Calculated properties

We ran rev-vdW-DF2//r²SCAN+rVV10 on the reaction CoCp(CO)2 → Co(C5H5)(CO)* + CO (CoCp(CO)2 = dicarbonyl(cyclopentadienyl)cobalt) on amorphous Si3N4 with 4.3 NH2 and 4.3 NH per nm² (1.16 nm² cell) (remark: r2SCAN+rVV10 missed its lab check on barriers; a spin crossing wasn't calculated; its edge-sharing tetrahedra may be unusually reactive; its electronic state is in doubt; one patch of a glass that a learned potential made; the slab has a lower form) and found that its surface reaction barrier starting from the adsorbed state is 1.55 eV and its ΔETS (vs. separated reactants) is 0.91 eV.

We ran transition-state theory on HSE06-D3(BJ)//r²SCAN+rVV10 on the reaction O-AlMe(OiPr)* + NH2 → O-Al(OiPr)(CH2)* + NH3 (hydrogen abstraction by a radical; following O-H* + AlMe2(OiPr) → O-AlMe(OiPr)* + CH4; the grafted Al is bonded to one O and one OH of the surface) on α-cristobalite SiO2(101) with 4.9 single silanols per nm² (1.63 nm² cell) (remark: not checked against measurements; a lower path may exist; depends by tenths of an eV on whether the radical is hydrogen-bonded; depends on whether the radical takes a hydrogen bond) and found that its log10 of the reaction rate per free site (s⁻¹) from the gas phase at 1 Torr and 100 °C is 1.0, its log10 of the reaction rate per free site (s⁻¹) from the gas phase at 1 Torr and 200 °C is 1.5, its log10 of the reaction rate per free site (s⁻¹) from the gas phase at 1 Torr and 300 °C is 1.8 and its log10 of the reaction rate per free site (s⁻¹) from the gas phase at 1 Torr and 400 °C is 2.1.

When gaseous NiO (name: nickel monoxide) is calculated with ωB97M-V//ωB97X-D3(BJ) (remark: a ground state's spin is unsure), the Ni 4s component of the MO hosting the attached electron after geometry relaxation of the anion is 59 %, the O 2p component of the MO hosting the attached electron after geometry relaxation of the anion is 9 %, the Ni 3d component of the MO hosting the attached electron after geometry relaxation of the anion is 4 %, the excess-electron orbital weight outside the occupied free-atom shells (relaxed anion) is 25 % and the RMS radius of the excess-electron orbital in the relaxed anion is 2.0 Å.

We ran r²SCAN-D4//ωB97X-D3(BJ) on the gas-phase dissociative electron attachment e⁻ + Ge(OH)(Me-amd) → Ge(OH)⁻ + Me-amd (Me-amd: N,N'-dimethylacetamidinato) (remark: not checked against measurements) and found that its thermochemical threshold at 0 K is 2.78 eV.

We ran transition-state theory on r²SCAN+rVV10 on the reaction ethanedithiol → C2H5S2* + H* (by S-H scission; ethanedithiol = 1,2-ethanedithiol) on pristine W(110) (at a gas pressure of 10 Pa, in a 1.13 nm² simulation cell) (remark: this method missed its lab check on sticking probabilities; with estimated vibrations) and found that its log10 of the pre-exponential factor for the reaction from the adsorbed state in s⁻¹ at 250 °C is 13.4 and its log10 k_fwd (k_fwd in s⁻¹, adsorbed reactant) at 250 °C is 10.4.

When a surface Ga atom (bonded to 3 O, and to O of the adsorbate; 0.1 Å below the adsorbate-free surface's top heavy atom) beside the adsorbed product of the step MoO2Cl2 → MoO2Cl* + Cl* on β-Ga2O3 (010) surface without adsorbates (coverage = 0.73/nm2) is calculated with HSE06 ΔSCF on r²SCAN+rVV10 geometries (remark: its lab check passed, but had no case like this; the surface is metastable, as it has a lower form; its calibration, in a metal, may not carry over; the product may have lower forms), the Ga 2p3/2 XPS binding energy referred to the vacuum level of the surface before adsorption and calibrated to a single measured peak is 1123.05 eV.

When a layer of adsorbed NH2 on Si-terminated TiSi(210) (lattice parameters b < c < a) (0.97 nm² of surface per periodic cell) is calculated with r²SCAN+rVV10//rev-vdW-DF2 (remark: not checked against measurements; lies above a mixture of thinner and denser layers in rev-vdW-DF2), the adsorbate formation energy averaged over the layer, 10.3 nm⁻², with chemical potentials set by NH3(g) and H2(g) is -0.30 eV.

When a surface Al atom (bonded to 3 O, and to F of the adsorbate; 0.5 Å above the adsorbate-free surface's top heavy atom) beside reacted HF (split into F (on Al) and H (on O)) on clean α-Al2O3(0001) surface (coverage = 0.73/nm2) is calculated with HSE06 ΔSCF on r²SCAN+rVV10 geometries (remark: its lab check passed, but had no case like this; its calibration, in a metal, may not carry over; other products may be lower), the Al 2p3/2 XPS binding energy referred to the vacuum level of the surface before adsorption and calibrated to a single measured peak is 78.54 eV.

We ran r²SCAN + harmonic transition-state theory on V_O near the interfaces of SiO2 on polar-terminated GaN (1.2 Å into the amorphous SiO2 from interface 1, the Ga face, (0001), of GaN against SiO2, total charge +1, reaction: H in the O vacancy → the vacancy + H on a nearby anion) (remark: one path at one site in one model; the products have a lower arrangement; only H's modes are counted; no tunnelling; not checked against measurements) and found that its reverse H/D kinetic isotope effect at 125 °C is 4.9 and its reverse H/D kinetic isotope effect at 400 °C is 2.7.

We ran transition-state theory on r²SCAN-D4//PBE0-D3(BJ) with Lindemann falloff on the gas-phase reaction AlH2(EtCp) → AlH + cyclo[C(CH2CH3)CHCH2CHCH] (remark: the same calculation in ωB97M-V missed its lab check on main-group rates; the saddle lies below the separated products; a bond opens before this saddle, over an unknown barrier) and found that its log10 of the upper limit to the rate constant in s⁻¹ at 300 °C in 100 Pa of N2 is -4.7.

We ran PW6B95-D3(BJ)//ωB97X-D3(BJ) on the gas-phase conversion of TaF5 to TaF4I via protonolysis by HI with release of HF (remark: the same calculation in ωB97M-V missed its lab check on activation energies; the saddle lies below the separated products) and found that its activation enthalpy at 298 K relative to the separated reactants on the singlet surface is 35.6 kJ/mol.

We ran PBEsol ΔSCF on r²SCAN geometries on As at a substitutional site neighboring Ga at a substitutional site in Si (elemental silicon) (charge 0, atom: Ga with 3 Si at 2.38 Å and 1 As at 2.49 Å, part of the defect) (remark: such values missed their lab check, which had only other elements; one k-point can split like atoms by about 0.3 eV) and found that its Ga 2p BE shift referenced to the gallium-on-silicon defect with charge -1 is 0.65 eV.

We ran scalar-relativistic LDA on an isolated He⁰–Pt⁰ atom pair (zero of energy at infinitely separated atoms, lowest electronic state obtained) (remark: not checked against measurements) and found that its interatomic potential at 0.1 Å is 9524.7 eV, its interatomic potential at 0.125 Å is 6491.1 eV, its interatomic potential at 0.15 Å is 4619.9 eV, its interatomic potential at 0.2 Å is 2554.0 eV, its interatomic potential at 0.25 Å is 1557.4 eV and its interatomic potential at 0.3 Å is 1021.6 eV.

We ran PBEsol on the Al adatom on Al-terminated C2/m CuAl(110) (ideal cut, lowest-energy termination, cell with β = 125°) (remark: not checked against measurements; this ideal face wouldn't be stable in equilibrium) and found that its 300 °C effective formation energy referred to the bulk crystal at stoichiometry is -0.13 eV.

We ran HSE06 on r²SCAN geometries on an In atom (bonded to 5 O; to 6 O without the defect; 3.96 Å from the defect) at an O vacancy (charge 0; the missing O was bonded to 1 In and 2 Ga; nearest metals Ga at 1.5 Å, In at 1.7 Å, Ga at 2.9 Å, In at 3.0 Å and Zn at 3.2 Å) in amorphous In-Ga-Zn-O (In:Ga:Zn = 4:2:3) (remark: such values missed their lab check, which had only other elements; a learned potential made the glass) and found that its ¹¹⁵In quadrupole coupling C_Q (eQV_zz/h) is -303 MHz.

When an O atom (bonded to 1 In and 2 Ga; 3.10 Å from the defect) at an O vacancy (charge +2; the missing O was bonded to 1 In, 1 Ga and 1 Zn; nearest metals Zn at 2.3 Å, Zn at 2.8 Å, Ga at 3.0 Å, Ga at 3.0 Å and In at 3.2 Å) in amorphous InGaZnO4 (cooled at 3 K/ps) is calculated with LAK on r²SCAN geometries (remark: such values missed their lab check; a learned potential made the glass), the ¹⁷O quadrupole coupling constant (C_Q) is 4.76 MHz.

When Si–N bond cleavage by HF together with H3O⁺ in the silicon nitride cluster model Si(NH2)3-NHSi(NH2)3 in aqueous solution (microsolvated by 3 additional H2O, c(preassociated etchant) = 1 mol/L, associative path) is calculated with PBE0-D3(BJ)/SMD//B3LYP-D4 (remark: this method missed its lab check), the relative Gibbs energy of intermediate 3 (adduct, 25 °C, separated reactants = 0) is -102.4 kJ/mol, the Gibbs free energy change at 25 °C from the separated reactants to transition state 4 (H-transfer step) is -102.5 kJ/mol, the Gibbs free energy of the fourth intermediate (adduct) relative to the separated reactants at 25 °C is -125.5 kJ/mol, the Gibbs energy of the hydrogen-transfer transition state TS5 referenced to infinitely separated reactants at 25 °C is -124.5 kJ/mol, the G(fifth intermediate, adduct) − G(separated reactants) at 25 °C is -164.1 kJ/mol and the free energy of the sixth intermediate, an adduct, with respect to the isolated reactants at 25 °C is -129.9 kJ/mol.

When the gas-phase dissociation IrOBr → IrBr + O is calculated with PBE0-D3(BJ)//ωB97X-D3(BJ) (remark: not checked against measurements), the BDE(0 K) is 4.97 eV.

When Cl substituting for Co at the coincidence interface of Si-terminated CoSi2(111) with Ti(0001) (substituting on the most compressed Co site, one solute atom per 0.86 nm², matched at 7:12 surface cells, rotated by 10.9°, Ti strained by -2.2% and -2.2%) is calculated with r²SCAN (remark: not checked against measurements; an idealized interface, with no sites tried inside the Ti; the partner has distorted; the host has moments that may be an artifact; the interface was relaxed in a higher electronic state; an atom of the other material was displaced; the solute relaxes over 1 Å off that site), the segregation energy E_seg (zero: solute substituting in bulk CoSi2, negative: bound) is -2.79 eV.

We ran transition-state theory with Eckart tunneling on PBE0-D3(BJ)//ωB97X-D3(BJ) on the vapor-phase conversion of ZnCl2 and SiCl3 into ZnCl and SiCl4 by an abstraction mechanism and found that its log₁₀ of the rate coefficient in cm³ molecule⁻¹ s⁻¹ at 100 °C in the high-pressure limit is -15.0, its log₁₀ of the rate coefficient in cm³ molecule⁻¹ s⁻¹ at 200 °C in the high-pressure limit is -14.7, its log₁₀ of the rate coefficient in cm³ molecule⁻¹ s⁻¹ at 300 °C in the high-pressure limit is -14.5 and its log₁₀ of the rate coefficient in cm³ molecule⁻¹ s⁻¹ at 400 °C in the high-pressure limit is -14.4.

When a Cd dopant on a Ga site in GaN (gallium mononitride) (most stable geometry for each charge state) is calculated with r²SCAN (remark: not checked against measurements), the minimum principal component of the elastic dipole tensor, charge state -1, Fermi level at the valence band maximum (positive for expansion) is 9.6 eV, the second-largest principal value of the elastic dipole tensor Pij at q = -1 with the Fermi level at the valence band edge (positive sign for expansion) is 9.6 eV and the largest elastic dipole eigenvalue at charge -1, Fermi energy at the valence-band maximum (positive if the lattice expands) is 12.3 eV.

We ran r²SCAN+rVV10 on wurtzite AlN with Zn on 6.25% of the cation sites and compensating vacancies on 2.08% of the N sites (stress-free, one quasi-random Al45Zn3N47 cell) and found that its volume/cation is 21.07 Å3, its c/a ratio is 1.600 and its mean u parameter is 0.3844.

When a shorted capacitor of tetragonal (P4mm) BaTiO3 (001) between Ru-ended RuAl(001) electrodes (16 cation planes thick, ending in TiO2 below and BaO above, CsCl-type RuAl strained to fit the film, abrupt single-domain model, polarized toward the top interface, planes counted from the interface that the polarization points away from) is calculated with r²SCAN+rVV10 (remark: not checked against measurements; the electrode is strained by up to 5.9%), the mean net Bader charge on the cations of cation layer 1 is 2.12 e, the mean net Bader charge on the cations of cation layer 2 is 1.57 e, the mean net Bader charge on the cations of cation layer 3 is 2.30 e, the mean net Bader charge on the cations of cation layer 4 is 1.56 e, the mean net Bader charge on the cations of cation layer 5 is 2.30 e and the mean net Bader charge on the cations of cation layer 6 is 1.56 e.

When the reaction SiH3* → SiH2* + H* (decomposition of an adsorbed fragment; the group's H moves to a surface Si atom that is three or more bonds from its site, and its Si atom bonds to a surface Ge atom that is bonded to its site) at the two atoms of one dimer (Si-SiH3 and Ge-H) on clean Si(001)-(2×1) apart from the reaction site (cell cross-section 2.36 nm² parallel to the surface) is calculated with HSE06-D3(BJ)//r²SCAN+rVV10 (remark: not checked against measurements; a bare dimer is flat rather than buckled in some state; its electronic state is in doubt), the reaction energy (ΔE_rxn) is 0.08 eV and the reaction energy for forming the product at the most favorable site found is -0.83 eV.

When an isolated Sc⁰–Co⁰ atom pair (zero of energy at infinitely separated atoms, lowest electronic state obtained) is calculated with scalar-relativistic r²SCAN (remark: not checked against measurements), the interatomic potential at 0.5 Å is 1045.8 eV, the interatomic potential at 0.6 Å is 534.9 eV and the interatomic potential at 0.7 Å is 283.4 eV.

We ran RPBE//rev-vdW-DF2 on the reaction SiH2Cl2* → SiH2Cl* + Cl* on Sc/Si-terminated ScSi(010) (axes c < a < b) (remark: not checked against measurements; the program warned about an electronic state) and found that its reaction energy at infinite separation of the adsorbed species is -0.85 eV.

When the reaction iPr-dad* → 2 CH3CH(CH3)NCH* on Ni/Si-terminated NiSi(111) (iPr-dad: 1,4-diisopropyl-1,4-diazabutadiene) is calculated with RPBE//rev-vdW-DF2 (remark: the surface itself rearranges; the barrier may be too low, as DFT didn't follow the whole path), the ETS − EIS, with the adsorbed reactant as initial state is 0.52 eV.

We ran RPBE//r²SCAN+rVV10 on the reaction BH* → B* + H* (decomposition of an adsorbed fragment; the group's H moves to a surface Ge atom that is bonded to its site) bridging neighbouring atoms of two dimers in one row (Ge and Ge) on otherwise clean Ge(001)-2×1 (2.56 nm² cell) (remark: r2SCAN+rVV10 missed its lab check on barriers; a higher saddle may lie on the way; other bonds change too; the surface rearranged as it relaxed) and found that its forward reaction barrier, Ea,fwd is 1.89 eV and its reverse activation barrier Ea(rev) is 0.98 eV.

We ran r²SCAN on magnesium at the coincidence interface joining Cu(111) to bcc Ta(110) (A = 0.78 nm² per solute, coincidence lattice of 14:10 surface meshes, azimuthal rotation 10.2°, Ta strained by 3.1% and -2.7%) (remark: not checked against measurements; an idealized interface, with no sites tried inside the Ta) and found that its minimum segregation energy over all sites, relative to a substitutional site in bulk Cu (negative if bound) is -0.16 eV.

When the gas-phase reaction Cu(NMe2) → CuH + MeN=CH2 is calculated with CCSD(T)//PBE0-D3(BJ) (remark: not checked against measurements), the Δ‡H at 298 K (one step) is 132.3 kJ/mol.

We ran HSE06 ΔSCF on r²SCAN geometries on an O atom (neighbours Ga at 1.87 Å (which has 4 O), Ga at 1.88 Å (4 O), Ga at 2.04 Å (5 O)) in amorphous In-Ga-Zn oxide (In:Ga:Zn = 1:3:2) (defect-free, quenched sample 2) (remark: not checked against measurements; a learned potential made the glass) and found that its O 1s core-level binding energy shift relative to the O average in the defect-free film is 0.57 eV.

We ran rev-vdW-DF2//r²SCAN+rVV10 on an inhibitor layer of aniline (bound by aniline + OH* → C6H6N* + H2O) on hydroxyl-covered hexagonal La2O3(0001) (OH coverage 10.0 nm⁻²) (cell footprint 1.20 nm²) (remark: r2SCAN+rVV10 missed its lab check on layers' densities and losses; sensitive to the site; the slab has a lower form) and found that its reaction energy per newly adsorbed molecule as the surface density rises from 0 to 0.8 molecules/nm² is 0.25 eV, its reaction energy per newly adsorbed molecule as the surface density rises from 0.8 to 1.7 molecules/nm² is 0.41 eV and its reaction energy per newly adsorbed molecule as the surface density rises from 1.7 to 2.5 molecules/nm² is 0.34 eV.